DFT results

freestanding ZrO2 membrane with (100) faces and 6 cation layers, derived from the polar oIII polymorph (Pca2_1), polar axis along c, 1×2 cell, no passivation, 2 Zr replaced by Ga with 1 vacant O site(s) per 51 Å² cell, dopants in the middle layers by r2SCAN on r2SCAN+rVV10 geometries (remark: not checked against measurements; the doped film is only metastable) => solution energy per Ga, taking up β-Ga2O3 and giving off monoclinic ZrO2 1.017 eV per Ga, magnitude of the change in the vacuum-level step ΔE_vac due to doping 0.67 eV